Computed values

According to HSE06 on r2SCAN geometries, an O atom (bonded to 3 In and 1 Ga; 3.21 Å from the defect) at an O vacancy holding one H (charge -1; as H on metal; the missing O was bonded to 3 In and 1 Ga; nearest metals Ga at 1.9 Å, In at 2.6 Å, In at 2.7 Å, In at 3.1 Å and Ga at 3.2 Å) in amorphous InGaZnO4 of low density (5.53 g/cm³) (remark: such values missed their lab check; a learned potential made the glass; metals trap two of the electrons, and in HSE06 such forms are almost never as stable as charge +1; includes a lasting rearrangement of the glass; the sign means little, as η is near 1) has a NQCC C_Q for ¹⁷O of 1.92 MHz.
According to LAK on r2SCAN geometries, an O atom (bonded to 2 In and 1 Zn; to 2 In, 1 Ga and 1 Zn without the defect; 1.69 Å from the defect) at an O vacancy (charge +2; the missing O was bonded to 2 In and 2 Zn; nearest metals Zn at 1.9 Å, In at 2.2 Å, In at 2.3 Å, Zn at 2.5 Å and In at 3.6 Å) in amorphous In-Ga-Zn-O (In:Ga:Zn = 3:1:2) (remark: such values missed their lab check; a learned potential made the glass) has a NQCC C_Q for ¹⁷O of -1.68 MHz.